With PW6B95-D3(BJ)//ωB97X-D3(BJ), we obtain for the gas-phase addition reaction of MoO2I2 with NH3 giving MoO(NH2)(OH)I2 (remark: not checked against measurements) a heat of reaction ΔH at 298 K of 21.9 kJ/mol.
Calculations on an isolated system of one neutral silicon atom and one neutral copper atom (vs. Ecm, classical scattering on the repulsive part of V(r), lowest state found) with scalar-relativistic CCSD(T) (remark: not checked against measurements) yield a diffusion cross section at 100 eV of 2.85 Å², a diffusion cross section at 300 eV of 1.75 Å², a diffusion cross section at 1000 eV of 0.879 Å² and a diffusion cross section at 3000 eV of 0.408 Å².
Calculations on an In atom (bonded to 4 O; to 5 O without the defect; 2.70 Å from the defect) at an O vacancy holding two H (charge +2; as one H on metal and a hydroxyl; the missing O was bonded to 4 In; nearest metals In at 2.0 Å, In at 2.3 Å, In at 2.4 Å, In at 2.7 Å and In at 3.6 Å) in a-In–Ga–Zn–O with cation ratio In:Ga:Zn = 2:1:1 with HSE06 on r2SCAN geometries (remark: such values missed their lab check, which had only other elements; a learned potential made the glass) yield a C_Q(¹¹⁵In) of -267 MHz.
Calculations on the band of the Al-N stretch of NH3 bonded to Al (mixed with the motion of the slab's own bonds; wag of NH2 bonded to Al; 4 modes per cell) on AlN(0001) with 0.75 ML NH2 and 0.25 ML NH3 on the top-layer Al atoms (1.0 nm² supercell) with rev-vdW-DF2 (remark: the slab has an unscreened polarization field) yield an intensity-weighted harmonic frequency ΣI_iω_i/ΣI_i of 570 1/cm.
Calculations on an O atom (neighbours Ga at 1.88 Å (which has 4 O), Zn at 2.04 Å (4 O), In at 2.11 Å (5 O), Zn at 2.37 Å (4 O); 2.05 Å from the defect) at an O vacancy (charge +2; the missing O was bonded to 2 In and 2 Zn; nearest metals Zn at 2.1 Å, In at 2.3 Å, In at 2.4 Å, Zn at 2.6 Å and Ga at 3.2 Å) in InGaZnO4 with an amorphous structure with r2SCAN ΔSCF (remark: not checked against measurements; a learned potential made the glass; without the cell's charged background, about 0.2 eV higher per unit of positive charge) yield an O 1s binding energy relative to the average for oxygen in the defect-free film of 0.52 eV.
With B2GP-PLYP-D3(BJ)//ωB97X-D3(BJ), we obtain for the gas-phase dissociative electron attachment e⁻ + HfCp(NMe2)3 → Hf(NMe2)3⁻ + Cp (remark: not checked against measurements) a minimum energy thermochemically required for the reaction at 0 K of 4.31 eV.
Calculations on NH2O⁻ attack on cluster-modeled low-k organosilicate (Si(CH3)3-OSiH3) in water with Si-O bond rupture (3 additional explicit H₂O, etchant at 1 mol L⁻¹, associative reaction path) with r2SCAN-D4/SMD//B3LYP-D4 (remark: this method missed its lab check) yield a largest free energy barrier at 25 °C measured from the reactants or any preceding minimum of 59.9 kJ/mol and a log10 of the reaction rate per bond in 1/s from the Eyring equation at 25 °C with 1 M etchant of 2.3.
With PBE0-D3(BJ)/SMD//B3LYP-D4, we obtain for the process HCl + Ge(OH)2(GeH3)2 → GeH4 + GeCl(OH)2(GeH3) in the aqueous phase (1 M undissociated species in pure water, implicit solvent only) (remark: checked against only a few measurements) a free energy of reaction ΔGr (T = 25 °C) of -56.0 kJ/mol.
With transition-state theory on optB88-vdW//r2SCAN+rVV10, we obtain for the reaction N-H* + MoO2Cl2 → N-MoO2Cl* + HCl at a full inhibitor layer of benzoic acid (bound by PhCOOH + NH2* → C7H5O2* + NH3; 4.3 per nm²), less one molecule per cell, on a-Si3N4 with 4.3 NH2/nm² and 4.3 NH/nm² (cell footprint 1.16 nm², gas pressure set to 10 Pa) (remark: not checked against measurements; an unconfirmed saddle; its edge-sharing tetrahedra may be unusually reactive; one patch of a glass that a learned potential made; the slab has a lower form; with estimated vibrations) a lg(r_net / s⁻¹) per site, competing pathways excluded, T = 250 °C of -4.7, a lg(r_net / s⁻¹) per site, competing pathways excluded, T = 400 °C of -3.8 and a lg(r_net / s⁻¹) per site, competing pathways excluded, T = 550 °C of -3.2.
With ωB97X-D3(BJ), we obtain for gaseous Si(NiPr2)⁺ (singlet, cation of: (diisopropylamido)silicon) a Hirshfeld charge q(Si) of 0.55 e and a Hirshfeld charge on the diisopropylamido ligand of 0.46 e.
With rev-vdW-DF2//r2SCAN+rVV10, we obtain for the ligand transfer F* + Si(CH3)4 → CH3* + SiF(CH3)3, which hands CH3 to a top Al atom (originally bonded to 3 O and 3 F) on F-terminated α-Al2O3(0001) (15.3 F/nm²) (surface unit cell of 1.37 nm²) (remark: not checked against measurements) an adsorption energy of the reactant in the initial state, negative when bound of -0.24 eV and a ΔE_rxn (separated reactants → separated products, lowest-energy surface configuration found) of 1.27 eV.
Calculations on the etch step F2(g) → F (on a further Si) + F (on its neighbour Ge and a further Si), with the surface's Ge-Si parted (the first reaction of F2 near the Ge-Ge back bond of (*Ge)2GeF2; once the site has reacted with 1 F2) on Si0.5Ge0.5(100) 2×1 with a single F bonded to each dimer atom (surface unit cell of 1.22 nm²) with transition-state theory on rev-vdW-DF2//r2SCAN+rVV10 (remark: r2SCAN+rVV10 missed its lab check on barriers; another bond may react more easily; one random arrangement of the alloy; the saddle may be that of another motion) yield a log10 of the rate per empty site in s⁻¹ for gas-phase reactant at 1 Torr crossing the barrier at 25 °C of 4.2, a log10 of the rate per empty site in s⁻¹ for gas-phase reactant at 1 Torr crossing the barrier at 250 °C of 3.9 and a log10 of the rate per empty site in s⁻¹ for gas-phase reactant at 1 Torr crossing the barrier at 600 °C of 3.9.
Calculations on the gas-phase reaction ZrCl3(OiPr) → ZrHCl3 + Me2CO with PBE0-D3(BJ) (remark: a structure keeps a stray imaginary mode) yield a transition-state imaginary wavenumber (magnitude) of 80 1/cm, a TS C-H bond distance (cleaving bond) of 2.400 Å, a TS Zr-O bond distance (cleaving bond) of 2.215 Å and a Zr-H distance of the forming bond at the TS of 1.859 Å.
With r2SCAN meta-GGA, we obtain for a Ga atom (bonded to 4 O; 3.69 Å from the defect) at an O vacancy (charge 0; the missing O was bonded to 2 In and 1 Ga; nearest metals In at 1.6 Å, Ga at 1.9 Å, In at 2.0 Å, Ga at 3.2 Å and Ga at 3.2 Å) in amorphous In-Ga-Zn oxide (In:Ga:Zn = 1:3:2) (remark: not checked against measurements; a learned potential made the glass; with the core hole its sign may differ) an initial-state Ga 1s binding energy relative to the average for gallium in the defect-free film of 0.03 eV and a defect-induced initial-state shift in the Ga 1s binding energy of the same atom of 0.11 eV.
Calculations on one Ni atom on free-standing monolayer 1H-WS2 with two neighbouring empty S columns (where it lands, in a periodic sheet of 77 atoms) with HSE06+rVV10 on r2SCAN+rVV10 geometries yield an energy of the highest occupied state referenced to the atom-side vacuum level of -5.98 eV and a LUMO energy relative to the vacuum level on the atom's side of -4.65 eV.
With a collision-limit estimate on ωB97M-V//PBE0-D3(BJ), we obtain for the gas-phase reaction ReCl5 → ReCl4 + Cl (remark: not checked against measurements; a ground state's spin is unsure) an upper-limit estimate of log10(k∞ / s⁻¹) at T = 200 °C of -10.0, an upper-limit estimate of log10(k∞ / s⁻¹) at T = 300 °C of -5.3 and an upper-limit estimate of log10(k∞ / s⁻¹) at T = 400 °C of -2.0.
Calculations on the gas-phase dissociative electron attachment e⁻ + ZrCl3(SMe) → ZrCl2(SMe)⁻ (rearranged) + Cl with B2GP-PLYP-D3(BJ)//ωB97X-D3(BJ) (remark: not checked against measurements; a ground state's spin is unsure) yield a minimum energy thermochemically required for the reaction at 0 K of 3.81 eV.
With r2SCAN on r2SCAN+rVV10 geometries, we obtain for the reaction Si-CH3 + HCl → Si-Cl + CH4 of one molecule with one Si-CH3 bond in hydrogenated amorphous silicon carbide (SiC:H) with 42% H (modelled as Si40C44H60) (at one 1.87 Å bond picked for a low transition state, with the attacked Si bonded to 1 H and 3 C, and the leaving C to 3 H and 1 Si at angles of 107°, 112° and 114° to the bond) (remark: not checked against measurements; the glass is a bond-switching model) a reactant complex energy with respect to the isolated molecule and the empty glass of 0.22 eV.
With transition-state theory on rev-vdW-DF2//r2SCAN+rVV10, we obtain for the reaction Ru(tmm)(CO)3 → Ru(tmm)(CO)2* + CO (Ru(tmm)(CO)3 = tricarbonyl(trimethylenemethane)ruthenium) at a full inhibitor layer of acetic acid (bound by AcOH + OH* → C2H3O2* + H2O; 4.5 per nm²), less one molecule per cell, on hydroxylated monoclinic ZrO2(-111) with 4.5 bridging OH nm⁻² (cell footprint 1.33 nm², gas pressure set to 10 Pa) (remark: not checked against measurements; no saddle was found; the products lie above the transition state; with estimated vibrations) a lg(r_net / s⁻¹) per site, competing pathways excluded, T = 150 °C of -16.1, a lg(r_net / s⁻¹) per site, competing pathways excluded, T = 250 °C of -13.1 and a lg(r_net / s⁻¹) per site, competing pathways excluded, T = 350 °C of -11.1.
Calculations on gaseous TiHF⁻ (doublet, anion of: fluorohydridotitanium) with ωB97M-V//ωB97X-D3(BJ) (remark: a ground state's spin is unsure; spin-contaminated) yield an Eel(quartet) − Eel(doublet) of 0.13 eV.
With harmonic transition-state theory on optB88-vdW//rev-vdW-DF2, we obtain for the reaction cod* → cyclo[CCH2CH2CHCHCH2CH2CH]* + H* on Rh(211) (cod: 1,5-cyclooctadiene) (remark: the same calculation in rev-vdW-DF2 missed its lab check on barriers) a lg(k_fwd/s⁻¹) at 200 °C of 8.0, a lg(k_fwd/s⁻¹) at 300 °C of 8.8, a lg(k_fwd/s⁻¹) at 400 °C of 9.4, a common logarithm of the rate constant of the back reaction in s⁻¹ per site, at 300 °C and unit coverages of 6.9 and a reactive sticking coefficient at 300 °C (log10) of 0.0.
Calculations on CsCl-type NiAl(110) with a flat, clean surface (primitive surface cell) with r2SCAN + Boltzmann transport (remark: this method missed its lab check on pure metals) yield a 1 - p (0 for a specular surface) of 0.204, a one surface's contribution to (ρ − ρ0)d in a thick film, averaged over all current directions of 2.82 μΩ cm nm, a one surface's contribution to (ρ − ρ0)d in a thick film with current along [001] of 2.53 μΩ cm nm, a one surface's contribution to (ρ − ρ0)d in a thick film with current along [1-10] of 3.10 μΩ cm nm, a surface diffuseness 1 − p of the unrelaxed structure (0 = fully specular) of 0.175 and a surface-scattering contribution to the resistivity–thickness product per surface, thick-film limit, for fully diffuse scattering (p = 0) of 13.84 μΩ cm nm.
With binary-encounter-Bethe (BEB) theory on Hartree-Fock orbitals with an ωB97M-V threshold, we obtain for gaseous WCl2(OH) (name: dichloro(hydroxo)tungsten) (remark: not checked against measurements; Hartree-Fock's electronic state may differ from DFT's) a peak electron-impact TICS of 12.3 Å² and an electron energy at which the ionization cross section peaks of 75 eV.
With transition-state theory on rev-vdW-DF2//r2SCAN+rVV10, we obtain for the ligand transfer F* + Hhfac → hfac* + HF, which hands hfac to a top Al atom (originally bonded to 5 F) on amorphous AlF3 model (surface unit cell of 1.39 nm²) (remark: r2SCAN+rVV10 missed its lab check on barriers; a higher saddle may lie on the way; a lower path may exist; one site of one small amorphous model; the barrier may be largely the molecule's release from another site; the products lie above the transition state) a log10 of the first-order rate constant in s⁻¹ for reaction of the adsorbed reactant at 150 °C of -6.0, a log10 of the first-order rate constant in s⁻¹ for reaction of the adsorbed reactant at 250 °C of -2.3 and a log10 of the first-order rate constant in s⁻¹ for reaction of the adsorbed reactant at 350 °C of 0.3.